DFT results

Calculations on LaCeBr₅ (P2₁/m) with r²SCAN+U yield a total magnetic moment per atom of 0.3 Bohr magnetons per atom.

With r²SCAN, we obtain for La₁₅Y₄Mg (P4/mmm) a total magnetic moment per atom of 0.0 Bohr magnetons per atom.

With r²SCAN, we obtain for NiPd (C2/m) a total magnetic moment per atom of 0.6 Bohr magnetons per atom.

With r²SCAN, we obtain for TaV₂Fe₃ (P4/mmm) a total magnetic moment per atom of 0.5 Bohr magnetons per atom.

With r²SCAN, we obtain for Cr3RhIr2 (Imma) a total magnetic moment per atom of 0.0 Bohr magnetons per atom.

With r²SCAN, we obtain for Na₃Np₂MoN₆ (C2/m) a total magnetic moment per atom of 0.0 Bohr magnetons per atom.

Calculations on BaAgMnSe₃ (P2₁/m) with r²SCAN yield a total magnetic moment per atom of 0.7 Bohr magnetons per atom.

With r²SCAN+rVV10, we obtain for Na3TcBr8 (C222) a total magnetic moment per atom of 0.2 Bohr magnetons per atom.